First-principles data

We ran mBEEF on CdBe4S3Te2 (#44) and found that its volume per atom is 19 Å^3/atom.

When LiMn2Rh3 (#123) is calculated with DFT-PBEsol, the volume per atom is 13 Å^3/atom.

We ran rev-vdW-DF2 on GeSb2S4 (#119) and found that its volume per atom is 23 Å^3/atom.

We ran DFT-PBEsol on FeCo2PtN (#123) (at 12 GPa) and found that its volume per atom is 10 Å^3/atom.

When SnSSe (P63mc) is calculated with r²SCAN+rVV10, the volume per atom is 25 Å^3/atom.

We ran DFT-HSE06 on Ag2In2Te3Se (Pc) and found that its volume per atom is 33 Å^3/atom.

We ran DFT (LDA) on Cd3MgS2Se2 (#65) (+1% uniaxial strain along [010]) and found that its volume per atom is 20 Å^3/atom.

We ran SevenNet-0 (machine-learned potential) on Hf2Rh (#139) and found that its volume per atom is 19 Å^3/atom.

We ran MACE-MPA-0 (machine-learned potential) on SnGe11Si2 (R3m) (at 2 GPa) and found that its volume per atom is 23 Å^3/atom.

We ran AM05 on chalcopyrite CdSnAs2 (I-42d) (+1.5% biaxial strain in the (001) plane) and found that its volume per atom is 29 Å^3/atom.

We ran MACE-MPA-0 (machine-learned potential) on TaNbRuCo3 (#160) and found that its volume per atom is 13 Å^3/atom.

We ran DFT (LDA) on Au5NiBi (#123) and found that its volume per atom is 18 Å^3/atom.